Computed values

monoclinic Co2 Nb1 Te6 (C2/m) by r2SCAN+rVV10 => formation energy -0.3 eV per atom
cotunnite-type TiO2 (Pnma) by r2SCAN => formation energy -3.1 eV per atom; vs measured: TiO2 (phase not stated): formation enthalpy = -944.7 kJ/mol, or -3.264 eV/atom (298 K)